Calculated properties

1. cubic perovskite caesium cadmium fluoride: GW (G0W0@PBE) calculated Eg 6.18 eV
2. MgTlVO4 (Pnma): DFT (r2SCAN) net magnetic moment μ 0.00 μB per atom